Simulation summary

According to r²SCAN+rVV10, diethylzinc adsorbed on a full inhibitor layer of aniline (bound by aniline + OH* → C6H6N* + H2O; 4.5 per nm²) on a-Al2O3 slab with 7.2 surface OH per nm² (1.11 nm² surface unit cell) (remark: one patch of a glass that a learned potential made; the slab has a lower form) has a minimum Zn(molecule)–H(inhibitor) distance of 2.64 angstrom, a h(Zn) of the precursor above the uppermost heavy atom of the unperturbed layer of 1.6 angstrom and a net QTAIM (Bader) charge of the adsorbed species of 0.00 e.